Simulation summary

formula; case; theory; remark; isotropic ²⁹Si hyperfine coupling a [MHz]; axial ²⁹Si hyperfine coupling b (A∥ = a + 2b) [MHz]
4H-SiC; Si-site Ta, 4H polytype, charge -1, spin 1, on the quasi-cubic site of Si, about C3v symmetry, nucleus: Si with 4 C at 1.86 to 1.91 Å, 3.31 Å from the atom with the most spin, mean of 3 alike; DD-PBE0 on HSE06 geometries; the isotropic part lacks core polarization; -23.3; -0.69